DFT results

[PET-OMat-S (machine-learned potential)] hexagonal BaNbB4 [P6/mmm, No. 191], fixed CaNbB4 cell: C44 = 171.4 GPa, Poisson's ratio (Hill) = 0.229, longitudinal sound speed in the polycrystalline material = 8.106 km/s, v_t (polycrystal) = 4.807 km/s, θ_D^el = 722.6 K